phi-AgIn2 by PBE => magnetic moment 0.00 μB/atom
ThTlPb4 (space group P4/mmm) by r2SCAN+rVV10 => calculated band gap 0.00 eV
BiMgVO5 (space group P21/c) by r2SCAN => electronic permittivity by r2SCAN 4.13
YWN3 (space group Ima2) by r2SCAN => magnetic moment 0.00 μB/atom